Simulation summary

PBEsol at r2SCAN's lattice run on cubic BAs (F-43m), vacancy of B next to interstitial H, charge -2, nearly C3v symmetry (remark: the structure may be metastable in r2SCAN; may depend on the cell's size and k-points) finished: hydrogen–arsenic bond distance in the defect center = 1.548 Å